DFT results

| Formula | Space group | System | Method | Average outward relaxation of the first-neighbor shell around the defect [Å] | Maximum host-atom displacement Δr_max [Å] |
|---|---|---|---|---|---|
| TiMoSe3Te | P3m1 | neutral Te-on-Se antisite (site 3 of 3), 24-atom cell | r²SCAN+D3(BJ) | 0.070 | 0.079 |
| tetragonal SnGa6AgCa2 | #115 | Ag(Ca)⁰ defect, 30-atom cell | PBEsol | -0.004 | 0.135 |